With DFT (PBEsol), we obtain for rhombohedral scandium telluride (Sc2Te3) (#148) a shear modulus (Hill average) of 26.27 GPa, a Young's modulus (Hill average) of 64.09 GPa, an elastic constant C11 of 69.01 GPa, an elastic constant C12 of 19.89 GPa, an elastic constant C13 of 24.31 GPa and an elastic constant C33 of 68.05 GPa.
Calculations on rhombohedral Sr4In2Ga intermetallic (#166) with PET-MAD-S 1.6 (machine-learned potential) yield a shear modulus (Hill average) of 20.11 GPa, a Young's modulus (Hill average) of 47.71 GPa, an elastic constant C11 of 53.01 GPa, an elastic constant C12 of 13.38 GPa, an elastic constant C13 of 9.72 GPa and an elastic constant C33 of 56.53 GPa.
With PET-MAD-S 1.6 (machine-learned potential), we obtain for monoclinic Zn3Al2Si3N8 (#6) a shear modulus (Hill average) of 88.42 GPa, a Young's modulus (Hill average) of 226.4 GPa and a Poisson's ratio (Hill average) of 0.280.
Calculations on tetragonal strontium calcium telluride (Sr4CaTe5) (#139) with MACE-MPA-0 (machine-learned potential) yield a shear modulus (Hill average) of 22.15 GPa, a Young's modulus (Hill average) of 54.88 GPa, an elastic constant C11 of 62.89 GPa, an elastic constant C12 of 29.45 GPa, an elastic constant C13 of 12.66 GPa and an elastic constant C33 of 79.99 GPa.
With MACE-MPA-0 (machine-learned potential), we obtain for monoclinic manganese vanadium platinum carbide (Mn3V2PtC2) (#8) a shear modulus (Hill average) of 84.15 GPa, a Young's modulus (Hill average) of 222.8 GPa, a highest zone-centre vibration of the computed cell of 521.7 cm⁻¹, a Poisson's ratio (Hill average) of 0.324, a longitudinal speed of sound in a polycrystal of 5.872 km/s and a transverse speed of sound in a polycrystal of 2.997 km/s.
Calculations on Ti5Cu3 (Im-3m) with r2SCAN meta-GGA yield a shear modulus (Hill average) of 19.69 GPa, a Young's modulus (Hill average) of 56.28 GPa, an elastic constant C11 of 148.4 GPa, an elastic constant C12 of 124.1 GPa, an elastic constant C44 of 27.25 GPa and a Poisson's ratio (Hill average) of 0.429.
With PET-OMat-S (machine-learned potential), we obtain for monoclinic Sn3C2Si7 (#8) a shear modulus (Hill average) of 29.03 GPa, a Young's modulus (Hill average) of 73.45 GPa, a highest zone-centre vibration of the computed cell of 757.3 cm⁻¹, a Poisson's ratio (Hill average) of 0.265, a longitudinal speed of sound in a polycrystal of 4.627 km/s and a transverse speed of sound in a polycrystal of 2.617 km/s.
Calculations on monoclinic lanthanum manganese rhodium boride (La2MnRh4B4) (#12) with MACE-MPA-0 (machine-learned potential) yield a shear modulus (Hill average) of 66.37 GPa, a Young's modulus (Hill average) of 175.2 GPa, a highest zone-centre vibration of the computed cell of 647.1 cm⁻¹, an energy of mixing from La2Mn5B4 and La2Rh5B4 in the Fmmm structure of 33.2 meV/atom, a Poisson's ratio (Hill average) of 0.320 and a longitudinal speed of sound in a polycrystal of 5.513 km/s.